Computed values

Compound & Case & Theory & Remark & ε(0/-1) − E$_{VBM}$ at ΔV/V = -1.5% (hydrostatic) [eV] & ε(0/-1) − E$_{VBM}$ at ΔV/V = +1.5% (hydrostatic) [eV] & Defect level E(0/-1) − E$_{v}$, (001) biaxial strain of -2% [eV] & Defect level E(0/-1) − E$_{v}$, (001) biaxial strain of +2% [eV] & CTL (0/-1) from the valence band edge at -1% strain, [100] uniaxial loading, most favourable orientation [eV] & CTL (0/-1) from the valence band edge at +1% strain, [100] uniaxial loading, most favourable orientation [eV] \\
\hline
4H-silicon carbide & substitutional Cd impurity at the Si site, most favourable atomic arrangement for each defect charge & HSE06 & not checked against measurements & 1.052 & 1.029 & 1.072 & 0.843 & 0.968 & 0.948 \\